Simulation summary

According to SevenNet-l3i5 (machine-learned potential), the (11-20) rhombohedral H2HfTe surface in #160 (5.3 Å film) has a surface energy of 0.46 J/m².

According to vdW-DF2, Bi on the Sn site in zeta-Cu10Sn3 in #176 (1 in 6) has an electronic density of states near the Fermi level (within about 0.4 eV) of 0.249 states/eV per atom.

At the HSEsol level, In on the Zn site (site 1 of 3) in tetragonal Ca2PdSi3Zn4 in #115 (1 in 12) shows an electronic density of states near the Fermi level (within about 0.4 eV) of 0.244 states/eV per atom.

At the r²SCAN level, a neutral In-on-Sb antisite (site 3 of 3) in In2Ga2PSb3 in P3m1 (32-atom cell) shows an average displacement of first-nearest-neighbor atoms away from the defect site of -0.024 Å and a largest displacement of a host atom of 0.080 Å.

At the SOGGA level, rhombohedral Rh3Sn4 in #166 shows an electronic density of states near the Fermi level (within about 0.2 eV) of 0.447 states/eV per atom.

According to r²SCAN, a neutral Zr vacancy defect in orthorhombic MoO4Zr in #65 (24-atom cell) has an average displacement of first-nearest-neighbor atoms away from the defect site of 0.241 Å and a largest displacement of a host atom of 0.313 Å.

At the PET-MAD-S 1.6 (machine-learned potential) level, rhombohedral BC2V6 in #148 shows a G_VRH of 103.4 GPa, a VRH Young's modulus of 264.3 GPa, a Γ-point frequency of the computational cell's topmost phonon branch of 709.7 cm⁻¹, an energy relative to the composition-weighted average of CV2 and BV2 in their P-3m1 forms of 0.804 meV atom⁻¹, a VRH Poisson's ratio of 0.278 and an isotropic aggregate VP of 7.660 km/s.

According to optB86b-vdW, Ta on the Ba site in hexagonal barium nickelate in #186 (1 in 6) has a net magnetic moment of the simulation cell (spin only) of 3.001 μB and a maximum local spin moment of 0.714 μB.

According to MACE-MPA-0 (machine-learned potential), the (10-11) rhombohedral Ga8Ni6Zn surface in #148 (11.1 Å film) has a surface energy of 1.36 J/m².

At the MGGAC level, the (100) tetragonal FePPd surface in #129 (5.4 Å film) shows a computed band gap Eg of 0.00 eV.

At the PBEsol level, a neutral vanadium vacancy defect in rhombohedral CrMo2O6V in #146 (40-atom cell) (remark: doubtful: the cell, or its vacuum, may be too small for this result) shows a net magnetic moment of the simulation cell (spin only) of 3.001 μB and a maximum local spin moment of 1.996 μB.

At the rMS-RPBEl level, tetragonal LaRu2Si2Y in #99 shows an electronic density of states near the Fermi level (within about 0.4 eV) of 0.628 states/eV per atom.

According to r²SCAN, a neutral In vacancy defect (site 1 of 2) in rhombohedral GaIn2N3 in #146 (24-atom cell) has a net magnetic moment of the simulation cell (spin only) of 3 μB and a maximum local spin moment of 0.612 μB.

At the r²SCAN level, orthorhombic AlCNb3 in #63 shows a formation enthalpy of -0.55 eV per atom.

According to optB88-vdW, a neutral Al-on-As antisite defect (next to 2 Al and 2 In) in monoclinic AlAsIn2Sb2 in #6 (24-atom cell) has a computed HOMO-LUMO energy gap ΔEHL of 0.000 eV.

At the r²SCAN level, a (010) film of GeNi2V (about 8 Å thick (on the ordered crystal's own axes)) shows a WF of 4.62 eV.

According to MS1, triclinic AsCuO2 in #2 has an electron effective mass of 0.86 mₑ.

According to HSE06, the (10-10) hexagonal B6ScV2 surface in #191 (18.1 Å film) has a WF of 5.59 eV.

At the DSH level, Sn substituting for V in Cs2AgVS4 in Fddd (1 in 4) (remark: doubtful: a hybrid seldom loses a moment, so this one has probably kept a false state from its start) shows a computed maximum gap around the Fermi energy of 2.807 eV, a computed HOMO-LUMO energy gap ΔEHL of 0.000 eV, a net magnetic moment of the simulation cell (spin only) of 0.000 μB and a maximum local spin moment of 0.123 μB.

According to r2SCAN+D3(BJ)-ATM, the (100) tetragonal H2PdZr2 surface in #139 (7.9 Å film) has a WF of 3.85 eV.

According to HSE06, the (001) orthorhombic Bi2La3Te surface in #71 (13.8 Å film) has a WF of 3.35 eV.

At the r²SCAN level, a neutral Zr vacancy defect (site 3 of 3) in orthorhombic MoSi2Zr3 in #26 (24-atom cell, from the pure elements) shows an energy of formation of 3.44 eV.

According to r2SCAN0, monoclinic AgBaI3 in #12 has a computed maximum gap around the Fermi energy of 4.690 eV and a computed HOMO-LUMO energy gap ΔEHL of 4.690 eV.

At the HSE06 level, cubic AlCu2Ti in #225 (remark: doubtful: it includes the strain energy of another functional's geometry) shows a formation enthalpy of -0.30 eV per atom.

According to HSE06, the (110) tetragonal C3Ta2W surface in #139 (8.8 Å film) has a computed band gap Eg of 0.00 eV.

At the HSE06 level, Zn substituting for Cu in BaYCuS3 in Cmcm (1 in 6) shows a computed maximum gap around the Fermi energy of 2.107 eV and a computed HOMO-LUMO energy gap ΔEHL of 0.000 eV.

At the HISS level, Cr substituting for Hg in Cu2HgSnTe4 in I-42m (1 in 4) shows a computed maximum gap around the Fermi energy of 0.339 eV, a computed HOMO-LUMO energy gap ΔEHL of 0.000 eV, a net magnetic moment of the simulation cell (spin only) of 4 μB and a maximum local spin moment of 4.108 μB.

According to PBEsol, Hf substituting for Ta in Ba2CoTaO6 in Fm-3m (1 in 4) has a cell length a of 7.908 Å, an average nearest-neighbor distance at the 6-coordinate dopant site of 2.063 Å and a change in cell volume per atom of 0.575 %.

At the PBEsol+DMFT level, TaRu in P4/mmm shows a largest screened d-shell local moment in the paramagnetic phase of 0.103 μB, a largest instantaneous d-shell moment m_inst of 1.501 μB and a m*/m_band of 1.080.

According to r²SCAN, the (110) surface of Ta3MoSi2 in Fmm2 (8.7 Å film) has a computed band gap Eg of 0.00 eV.

At the PBEsol+DMFT level, the (110) surface of Ca2LaNi in P4mm (5.0 Å film) shows a largest screened d-shell local moment in the paramagnetic phase of 0.049 μB, a largest instantaneous d-shell moment m_inst of 0.980 μB and a m*/m_band of 1.053.

According to SOGGA, tetragonal Au2Sn in #139 has an electronic density of states near the Fermi level (within about 0.2 eV) of 0.252 states/eV per atom and an average Fermi velocity of 11.59 10⁵ m/s.